First-principles data

| crystal | case | theory | remark | result |
|---|---|---|---|---|
| amorphous HfO2 with 6.7 F per nm² | reaction Mo(CO)6 → Mo(CO)5* + CO, 1.19 nm² cell, gas at 10 Pa | transition-state theory on HSE06-D3(BJ)//r2SCAN+rVV10 | r2SCAN+rVV10 missed its lab check on sticking probabilities; includes a rearrangement of the surface; one patch of a glass that a learned potential made; the slab has a lower form | Arrhenius activation energy of the reaction from the adsorbed state (250 °C) 1.45 eV; log10 of the rate constant of the reaction from the adsorbed state in s⁻¹ (250 °C) -1.0 |
| bare Cu(111) | reaction TiBr4 → TiBr3* + Br* at a full inhibitor layer of butanethiol (bound by BuSH → C4H9S* + ½ H2; 6.1 per nm²), 1.48 nm² cell, gas at 10 Pa | transition-state theory on r2SCAN+rVV10 | not checked against measurements; an inhibitor lifts off the surface, over an unknown barrier; from a constrained structure, not a true saddle; includes a rearrangement of the surface; the inhibitors move aside, over an unknown barrier; the top may be a constrained point on the way into the layer; with estimated vibrations | Arrhenius activation energy of the reaction from the adsorbed state (400 °C) 1.96 eV; log10 of the prefactor of the reaction from the adsorbed state in s⁻¹ (400 °C) 12.2; log10 of the rate constant of the reaction from the adsorbed state in s⁻¹ (400 °C) -2.5; log10 of the reaction probability per collision (400 °C) -16.1 |